Calculated properties

Task: estimate the HSE06 result for NiB (P63/mmc).
Answer: density of states within about 0.2 eV of the Fermi level 0.312 states/eV per atom and mean Fermi velocity 6.639 10⁵ m/s

Q: What does optB88-vdW give for BaPdPbSi2 (I4mm) (on the lattice of BaPdGeSi2)?
A: The density of states within about 0.2 eV of the Fermi level is 0.340 states/eV per atom.

Task: estimate the r2SCAN result for Pt2CuAl (I4/mmm).
Answer: density of states within about 0.2 eV of the Fermi level 0.229 states/eV per atom, mean Fermi velocity 10.08 10⁵ m/s, Drude plasma energy (mean over directions) 6.947 eV, Drude plasma energy (in the basal plane) 6.001 eV, Drude plasma energy (along c) 8.529 eV and resistivity times mean free path, ρλ (mean over directions) 10.96 10⁻¹⁶ Ω m²

Q: What does HSE06 give for YNi2Zn4 (I4/mmm)?
A: The density of states within about 0.2 eV of the Fermi level is 0.373 states/eV per atom.

Task: estimate the r²SCAN+rVV10 result for NiAsTe (Pmn21) (on the lattice of NiAsSe).
Answer: density of states within about 0.2 eV of the Fermi level 0.450 states/eV per atom

Task: estimate the HSE06 result for TaZn2 (I4/mmm).
Answer: density of states within about 0.2 eV of the Fermi level 0.258 states/eV per atom, mean Fermi velocity 7.848 10⁵ m/s, shear modulus (Hill average) 71.71 GPa, Young's modulus (Hill average) 182.3 GPa, Poisson's ratio (Hill average) 0.271 and longitudinal speed of sound in a polycrystal 4.511 km/s

Task: estimate the r²SCAN+rVV10 result for MoIr (P4/mmm).
Answer: density of states within about 0.2 eV of the Fermi level 0.465 states/eV per atom and mean Fermi velocity 7.869 10⁵ m/s

Task: estimate the vdW-DF2 result for RhZn2In (I-4m2).
Answer: density of states within about 0.2 eV of the Fermi level 0.361 states/eV per atom and mean Fermi velocity 6.078 10⁵ m/s

Task: estimate the PBEsol result for Ta3Nb2CN4 (P-6m2).
Answer: density of states within about 0.2 eV of the Fermi level 0.300 states/eV per atom, shear modulus (Hill average) 225.9 GPa, Young's modulus (Hill average) 554.7 GPa, elastic constant C11 622.6 GPa, elastic constant C12 206.1 GPa and elastic constant C13 144.9 GPa

Task: estimate the LDA (VWN) result for Hf2Pd2LiAg (Amm2).
Answer: density of states within about 0.2 eV of the Fermi level 0.397 states/eV per atom

Q: What does HSEsol give for Ca2CuO3 (Immm)?
A: The density of states within about 0.2 eV of the Fermi level is 0.084 states/eV per atom.

Task: estimate the HSE06 result for TiMoN2 (Pnnm).
Answer: density of states within about 0.2 eV of the Fermi level 0.286 states/eV per atom

Q: What does rev-vdW-DF2 give for Ni3Zn3Ga (R-3m) (remark: doubtful)?
A: The density of states within about 0.2 eV of the Fermi level is 0.357 states/eV per atom.

Task: estimate the HSE03 result for ZrV4W (F-43m) (on the lattice of TiV4W).
Answer: density of states within about 0.2 eV of the Fermi level 1.084 states/eV per atom

Task: estimate the r2SCAN result for BaLuPd2P2 (P-3m1) (on the lattice of BaLaPd2P2).
Answer: density of states within about 0.2 eV of the Fermi level 0.212 states/eV per atom, Drude plasma energy (mean over directions) 3.697 eV, Drude plasma energy (in the basal plane) 4.519 eV, Drude plasma energy (along c) 0.394 eV, resistivity times mean free path, ρλ (mean over directions) 27.37 10⁻¹⁶ Ω m² and resistivity times mean free path, ρλ (in the basal plane) 18.32 10⁻¹⁶ Ω m²

Q: What does LDA give for BaLaZn2Si2 (P-3m1) (+2% biaxial strain in the (0001) plane, other dimensions held)?
A: The density of states within about 0.2 eV of the Fermi level is 0.615 states/eV per atom.